Calculated properties

Formula; System; Method; Remark; Shortest bond length W-N [Å]; Longest bond length W-N [Å]; Bond length W-Mo (to the surface) [Å]; Height above the adsorbate-free surface's top heavy atom [Å]
clean Mo(110); W atom (bonded to 4 N, and to Mo of the surface) of intact adsorbed W(NtBu)2(NMe2)2, surface coverage 0.65 nm⁻²; r2SCAN+rVV10; "partly dissociated, with a bond stretched by over 18%; at best metastable, as a reacted form is lower"; 1.96; 2.47; 2.67; 2.3